r2SCAN shifted to the HSE06 gap gives TmBi2O4I (P4/mmm) a n(0) of 2.41, an ε_inf of 5.80, a real part of the complex refractive index at 589 nm of 2.55, an optical anisotropy Δn in the long-wavelength limit of 0.068, a birefringence at a wavelength of 589 nm of 0.085 and an energy at which direct absorption first reaches 1 per micrometre of 2.78 eV.
r2SCAN+rVV10 shifted to the HSE06 gap gives SrAsSe2F (P4/nmm) a n(0) of 6.48, an ε_inf of 42.0, an optical anisotropy Δn in the long-wavelength limit of 4.788, a birefringence at a wavelength of 589 nm of 1.625, an energy at which direct absorption first reaches 1 per micrometre of 0.51 eV and a calculated excess of the optical onset over the energy gap of 0.00 eV.
r2SCAN shifted to the HSE06 gap gives Ba3Dy4O9 (R32) a n(0) of 1.94, an ε_inf of 3.75, a real part of the complex refractive index at 589 nm of 1.97, an optical anisotropy Δn in the long-wavelength limit of 0.023, a birefringence at a wavelength of 589 nm of 0.027 and an Abbe number V_d of 36.
r2SCAN+rVV10 shifted to the HSE06 gap gives Rb2ScGaBr6 (R-3) a n(0) of 1.93, an ε_inf of 3.73, a real part of the complex refractive index at 589 nm of 2.02, an optical anisotropy Δn in the long-wavelength limit of 0.034, a birefringence at a wavelength of 589 nm of 0.038 and an Abbe number V_d of 14.
r2SCAN+rVV10 shifted to the HSE06 gap gives HoTeI (Pmmn) a n(0) of 2.49, an ε_inf of 6.20, a real part of the complex refractive index at 589 nm of 2.76, an optical anisotropy Δn in the long-wavelength limit of 0.233, a birefringence at a wavelength of 589 nm of 0.414 and an energy at which direct absorption first reaches 1 per micrometre of 2.80 eV.
r2SCAN shifted to the HSE06 gap gives RbRh(SO4)2 (C2/m) a n(0) of 1.75, an ε_inf of 3.05, a real part of the complex refractive index at 589 nm of 1.78, an optical anisotropy Δn in the long-wavelength limit of 0.034, a birefringence at a wavelength of 589 nm of 0.045 and an Abbe number V_d of 30.
r2SCAN+rVV10 shifted to the HSE06 gap gives KBaNbS4 (Pnma) a n(0) of 2.28, an ε_inf of 5.20, a real part of the complex refractive index at 589 nm of 2.45, an optical anisotropy Δn in the long-wavelength limit of 0.033, a birefringence at a wavelength of 589 nm of 0.067 and an Abbe number V_d of 9.1.
r2SCAN shifted to the HSE06 gap predicts that Cm2SCl4 (C2/c) has a n(0) of 2.05, an ε_inf of 4.22, a real part of the complex refractive index at 589 nm of 2.10, an optical anisotropy Δn in the long-wavelength limit of 0.056, a birefringence at a wavelength of 589 nm of 0.063 and an Abbe number V_d of 30.
r2SCAN shifted to the HSE06 gap gives Fr2TlAlH6 (Fm-3m) a n(0) of 2.28, an ε_inf of 5.21, a real part of the complex refractive index at 589 nm of 2.55, an energy at which direct absorption first reaches 1 per micrometre of 2.74 eV, a calculated excess of the optical onset over the energy gap of 1.00 eV and an energy at which direct absorption first reaches 10 per micrometre of 2.82 eV.
r2SCAN+rVV10 shifted to the HSE06 gap predicts that LiTeO2Br (P21/m) has a n(0) of 2.18, an ε_inf of 4.75, a real part of the complex refractive index at 589 nm of 2.28, an optical anisotropy Δn in the long-wavelength limit of 0.225, a birefringence at a wavelength of 589 nm of 0.277 and an Abbe number V_d of 16.
r2SCAN+rVV10 shifted to the HSE06 gap gives Cs3FeS3 (Cmce) a n(0) of 2.02, an ε_inf of 4.08, a real part of the complex refractive index at 589 nm of 2.14, an optical anisotropy Δn in the long-wavelength limit of 0.094, a birefringence at a wavelength of 589 nm of 0.134 and an Abbe number V_d of 8.6.
r2SCAN+U shifted to the HSE06 gap gives KFe4(PO4)3 (P21/c) a n(0) of 1.69, an ε_inf of 2.85, a real part of the complex refractive index at 589 nm of 1.71, an optical anisotropy Δn in the long-wavelength limit of 0.014, a birefringence at a wavelength of 589 nm of 0.016 and an Abbe number V_d of 46.